First-principles data

p(2×2) asymmetric-dimer reconstruction of clean Si(100), N atom (in N2, which has no bond to the surface; bonded to N; one of 2 alike) of reacted N2O (split into N2 (with no bond to the surface) and O (on Si)), coverage = 0.85/nm2 by r2SCAN on r2SCAN+rVV10 geometries (remark: other products may be lower) => net Bader charge of the nitrogen atom in the ground state -0.18 e
InGaZnO4 (space group R3m) doped with 1.4×10²¹ cm⁻³ Nb on 11.1% of the Ga sites, crystalline, separate Ga and Zn layers, periodic dopants (q = 0, site sym. m), undoped r2SCAN cell, w/o SOC by LAK on r2SCAN geometries (remark: not checked against measurements; another form is close in energy, and other methods may prefer it) => v_doped/v_undoped (band velocity at the Fermi surface, supercell folding corrected) 0.94, spectral weight of the unfolded band at the Fermi surface 92 %, Nb character of the band at the Fermi surface 4.1 %, pre-doping band weight on the replaced atom at E_F 1.9 %
Al(CH3) adsorbed on Ru(10-11), A = 0.93 nm² by rev-vdW-DF2 => φ (coverage 1.1 nm⁻²) 5.07 eV, mean Bader charge per adsorbate at 1.1 per nm² 1.13 e, φ (coverage 2.2 nm⁻²) 5.03 eV, mean Bader charge per adsorbate at 2.2 per nm² 1.13 e, φ (coverage 5.4 nm⁻²) 4.94 eV, mean Bader charge per adsorbate at 5.4 per nm² 1.12 e
a-SiO2 surface at a coverage of 4.1 OH/nm², band of the umbrella of CH3 bonded to N (4 modes per cell) at the reacting site after the step O-H* + SiMe2(NMe2)2 → O-SiMe(NMe2)2* + CH4, simulation cell of 1.5 nm² by r2SCAN+rVV10 (remark: such values missed their lab check in r2SCAN+rVV10; one small patch, and a learned potential made the glass; the product may have lower forms) => lowest harmonic frequency in the band 1425 cm-1, max. harmonic freq. in the band 1466 cm-1